First-principles data

Ti₂GeSi (P2₁/m) by DFT (r2SCAN) -> elastic constant (C11) 296 GPa, elastic constant (C12) 76.7 GPa, elastic constant (C13) 80.7 GPa, elastic constant (C22) 263 GPa, elastic constant (C23) 111 GPa, elastic constant (C33) 217 GPa
C22H16N2O (P1) by r2SCAN+rVV10 -> elastic constant (C44) 7.2 GPa, elastic constant (C55) 7.2 GPa, elastic constant (C66) 6.5 GPa, elastic constant (C14) -2.1 GPa, elastic constant (C15) -0.3 GPa, elastic constant (C16) -0.9 GPa
Sc₄MgHf₂ (R-3m) by DFT (r2SCAN) -> elastic constant (C11) 125 GPa, elastic constant (C12) 45.9 GPa, elastic constant (C13) 27.7 GPa, elastic constant (C33) 134 GPa, elastic constant (C44) 38.2 GPa, elastic constant (C14) 5.3 GPa
Ba2Sc2(B2O5)(BO3)2 (C2/c) by DFT (r2SCAN) -> elastic constant (C46) -10.2 GPa
Zn₃V₂TeO₁₀ (P2₁/c) by DFT (r2SCAN) -> elastic constant (C11) 107 GPa, elastic constant (C12) 72.8 GPa, elastic constant (C13) 34.4 GPa, elastic constant (C22) 125 GPa, elastic constant (C23) 56.0 GPa, elastic constant (C33) 95.3 GPa
Sr₂AgSi₃ (Fmmm) by DFT (r2SCAN) -> elastic constant (C44) 35.7 GPa, elastic constant (C55) 62.5 GPa, elastic constant (C66) 35.1 GPa
Y₄Pd₂Ga₅ (P2/m) by DFT (r2SCAN) -> elastic constant (C11) 143 GPa, elastic constant (C12) 56.8 GPa, elastic constant (C13) 58.9 GPa, elastic constant (C22) 86.5 GPa, elastic constant (C23) 65.7 GPa, elastic constant (C33) 132 GPa
NbB (Pnma) by DFT (r2SCAN) -> elastic constant (C11) 519 GPa, elastic constant (C12) 161 GPa, elastic constant (C13) 141 GPa, elastic constant (C22) 546 GPa, elastic constant (C23) 131 GPa, elastic constant (C33) 526 GPa
Fe3TiSn2(PO4)6 (R3) by r2SCAN+U -> elastic constant (C15) -3.3 GPa
La₄NiAu (P2₁/m) by DFT (r2SCAN) -> elastic constant (C11) 53.0 GPa, elastic constant (C12) 22.1 GPa, elastic constant (C13) 33.8 GPa, elastic constant (C22) 49.9 GPa, elastic constant (C23) 24.0 GPa, elastic constant (C33) 80.9 GPa
Li2Ba2CeO5 (C2/m) by DFT (r2SCAN) -> elastic constant (C46) 5.6 GPa
TiNiRhAu (Pmmm) by DFT (r2SCAN) -> elastic constant (C11) 312 GPa, elastic constant (C12) 178 GPa, elastic constant (C13) 166 GPa, elastic constant (C22) 309 GPa, elastic constant (C23) 145 GPa, elastic constant (C33) 322 GPa
CaBePF (P4/nmm) by DFT (r2SCAN) -> elastic constant (C11) 179 GPa, elastic constant (C12) 33.1 GPa, elastic constant (C13) 44.7 GPa, elastic constant (C33) 126 GPa, elastic constant (C44) 47.4 GPa, elastic constant (C66) 39.6 GPa
EuPd₃ (Pm-3m) by DFT (r2SCAN) -> elastic constant (C11) 148 GPa, elastic constant (C12) 94.6 GPa, elastic constant (C44) 53.7 GPa
Nd2Co(SO4)2(TeO3)2 (P-1) by r2SCAN+U -> elastic constant (C45) 2.9 GPa, elastic constant (C46) -4.8 GPa, elastic constant (C56) 9.0 GPa
HfNiRuGa (F-43m) by DFT (r2SCAN) -> elastic constant (C11) 205 GPa, elastic constant (C12) 180 GPa, elastic constant (C44) 85.6 GPa
Pd₉AuGa₂ (P4/mmm) by DFT (r2SCAN) -> elastic constant (C11) 203 GPa, elastic constant (C12) 157 GPa, elastic constant (C13) 168 GPa, elastic constant (C33) 202 GPa, elastic constant (C44) 68.9 GPa, elastic constant (C66) 58.5 GPa
C₈H₄Br₆ (C2/c) by r2SCAN+rVV10 -> elastic constant (C46) 2.5 GPa
Mg₂Cu₉In (R-3m) by DFT (r2SCAN) -> elastic constant (C11) 162 GPa, elastic constant (C12) 97.4 GPa, elastic constant (C13) 82.1 GPa, elastic constant (C33) 178 GPa, elastic constant (C44) 26.2 GPa, elastic constant (C14) 8.6 GPa
Ba₃MgRuIrO₉ (P-3m1) by DFT (r2SCAN) -> elastic constant (C11) 208 GPa, elastic constant (C12) 75.3 GPa, elastic constant (C13) 66.4 GPa, elastic constant (C33) 216 GPa, elastic constant (C44) 46.1 GPa, elastic constant (C14) 1.8 GPa
MgTi₂O₂(PO₄)₂ (P2₁/c) by DFT (r2SCAN) -> elastic constant (C44) 79.2 GPa, elastic constant (C55) 54.3 GPa, elastic constant (C66) 76.9 GPa, elastic constant (C15) 28.4 GPa, elastic constant (C25) 17.9 GPa, elastic constant (C35) 17.1 GPa
Sc3Se2S2 (C2/m) by DFT (r2SCAN) -> elastic constant (C44) 43.5 GPa, elastic constant (C55) 42.7 GPa, elastic constant (C66) 55.3 GPa, elastic constant (C15) 7.7 GPa, elastic constant (C25) -5.6 GPa, elastic constant (C35) 17.6 GPa
Pd₂InSi (Pmmn) by DFT (r2SCAN) -> elastic constant (C44) 60.4 GPa, elastic constant (C55) 39.8 GPa, elastic constant (C66) 74.6 GPa
ScZrPt₄Si₂ (Amm2) by DFT (r2SCAN) -> elastic constant (C44) 85.6 GPa, elastic constant (C55) 69.6 GPa, elastic constant (C66) 93.2 GPa